First-principles data

Task: estimate the DFT (PBE) result for RbFeS2 (C2/c).
Answer: maximum local magnetic moment 2.70 Bohr magnetons, magnetisation μ0M 0.00 T and energy change from FM to the most stable non-FM ordering -403 meV per magnetic atom
Experiment gives it an ordered moment of 1.83 μB (for Fe, moment slightly tilted from chain axis).

Q: What does r²SCAN+U give for Ti8O11 (P1)?
A: The density is 4.39 g/cc.

Q: What does DFT (PBE) give for Hf2Nb2C2Te3 (#187)?
A: The average volume per atom is 20.7 Å^3/atom.

Q: What does r²SCAN+rVV10 give for RbBaPS4 (#62)?
A: The average volume per atom is 27.5 Å^3/atom.

Q: What does r²SCAN+U give for Sr2NiIrO6 (#14)?
A: The net magnetization is 0.00 μB/atom.

Q: What does DFT (PBE) give for perovskite calcium hafnium oxide?
A: The density is 6.82 g/cc, the energy relative to competing phases is -34 meV atom⁻¹ and the cohesive energy Ec is 6.88 eV/atom.

Task: estimate the DFT (r2SCAN) result for Co3ZnN (#221).
Answer: net magnetization 0.71 μB/atom

Task: estimate the r²SCAN+rVV10 result for Ti2CCl2 (P-3m1).
Answer: exfoliation energy per unit area 18.8 meV/Å^2

Q: What does DFT (r2SCAN) give for AgLaSe (#129)?
A: The calculated bandgap energy is 0.00 eV.

Q: What does DFT (PBE) give for GdPt5 (#191)?
A: The rigidity modulus is 74 GPa and the E is 197 GPa.

Q: What does DFT (r2SCAN) give for a (102)-oriented surface of VMo3 (#123)?
A: The workfunction is 4.59 eV.

Q: What does DFT (r2SCAN) give for ThRu2Ge2 (I4/mmm)?
A: The formation enthalpy is -0.74 eV/atom.

Q: What does DFT (PBE) give for NaCrP2S6 (#13)?
A: The net magnetization is 0.00 μB/atom.

Task: estimate the r²SCAN+U result for K3MgCo2F9 (#123).
Answer: maximum local magnetic moment 2.62 Bohr magnetons, magnetisation μ0M 0.00 T and energy change from FM to the most stable non-FM ordering -44 meV per magnetic atom

Q: What does DFT (r2SCAN) give for Sc2FeH2 (#139) (no spin)?
A: The average volume per atom is 11.5 Å^3/atom.

Q: What does DFT (r2SCAN) give for CoNiAl2 (P4/mmm)?
A: The average volume per atom is 11.6 Å^3/atom.

Q: What does DFT (PBE) give for Tl3Ag5Te4 (#6)?
A: The net magnetization is 0.00 μB/atom.

Q: What does r²SCAN+rVV10 give for Bi2CdMnO6 (R3)?
A: The rigidity modulus is 55 GPa and the E is 144 GPa.

Task: estimate the hybrid DFT (HSE06) result for TlMgVO4 (P31c).
Answer: calculated bandgap energy 4.84 eV

Task: estimate the DFT (r2SCAN) result for NaBS2O8 (P-4).
Answer: density 2.61 g/cc, energy relative to competing phases 67 meV atom⁻¹ and cohesive energy Ec 4.69 eV/atom

Q: What does r²SCAN+rVV10 give for Cu3CrI4Br2 (P1)?
A: The net magnetization is 0.30 μB/atom.

Q: What does hybrid DFT (HSE06) give for BaPtO3 (barium platinate) (#194)?
A: The calculated bandgap energy is 3.56 eV.

Task: estimate the DFT (r2SCAN) result for YRhGa (#62).
Answer: bulk modulus B0 118 GPa

Task: estimate the r²SCAN+rVV10 result for RbBiFe2O5 (#60).
Answer: average volume per atom 15.2 Å^3/atom